Computed values

DFT-PBEsol gives SnInCu6 [P4/mmm, No. 123] (periodic 1/1 multilayer) a compression modulus of 134 GPa.
DFT-r2SCAN predicts that Pt3Rh3Mg4In2 [P4/mmm] (1 + 1 superlattice) has a density of 10.75 g cm⁻³, an average nearest-neighbor distance ⟨d_NN⟩ of 2.713 Å, an a of 4.394 Å, a c-axis lattice parameter of 9.766 Å, a mean Rh–neighbor distance (8 nearest neighbors) of 2.734 Å and a mean Pt–neighbor distance (8 nearest neighbors) of 2.735 Å.